First-principles data

| Crystal | Symmetry | measured | Method | Result |
|---|---|---|---|---|
| Mn₃Fe₂SiO₈ | #160 | - | r²SCAN+U | atomic volume 10.8 Å³/atom |
| KBiTc₂O₆ | #146 | - | HSE06+D3 | net magnetic moment μ 0.00 μB per atom |
| LiScS₂ | #59 | - | r²SCANh | atomic volume 18.0 Å³/atom |
| TlLaOS2 | P4/nmm | - | r²SCANh | formation energy per atom -1.88 eV atom⁻¹ |
| tetragonal Mo₂N | - | density = 9.3 g/cm³ (β, tetragonal) | PBE | mass per unit volume 9.41 g/cm3; energy above the lowest-energy combination of other phases 8 meV per atom; E_coh per atom 6.23 eV atom⁻¹; density of states at the Fermi energy 0.77 per eV per atom |
| AuTe₂Br | #63 | - | HSE06 | calculated bandgap energy 0.56 eV |
| Hf3Co2Si3 | Cmcm | - | r2SCAN | calculated bandgap energy 0.00 eV |
| Ca₂Ga₃Al | #156 | - | r2SCAN | mass per unit volume 4.10 g/cm3; E_coh per atom 3.25 eV atom⁻¹; density of states at the Fermi energy 0.11 per eV per atom |
| K₃O(N₃) | #127 | - | r²SCAN+rVV10 | calculated bandgap energy 1.37 eV |
| CdCrO₃(SO₄) | #2 | - | r2SCAN | shear modulus 10.1 GPa; tensile modulus 23 GPa |
| V₃AsN | #63 | - | r2SCAN | largest site-resolved magnetic moment 0.93 μB; saturation magnetisation μ_0M_s 0.00 T; absolute value of the spin polarization at E_F 0.0 %; E(lowest non-FM order) − E(FM) -15 meV per magnetic atom |
| NbAs | I41md | - | r2SCAN | formation energy per atom -0.79 eV atom⁻¹ |